Calculated properties

Calculations on Ir(111) (Fm-3m) on a NiF<sub>2</sub>(101) (P4<sub>2</sub>/mnm) substrate with r²SCAN+rVV10 yield a shortest interatomic distance across the interface of 2.16 Å and an interface dipole (ID) of -0.21 eV.